{"compound": "m-HfO2", "system": "defect pair of zirconium at the hafnium position and an oxygen-site vacancy, O site in a shell of 4 Hf, mean radius 2.20 Å, charge states 0 and -1 with net moments of 0 μB and 1 μB respectively", "method": "DD-r²SCAN", "remark": "from an extrapolated curve; such barriers missed their lab check, and real ones can be far lower", "classical capture barrier from the configuration-coordinate curves (electron capture at charge 0) [eV]": 0.01}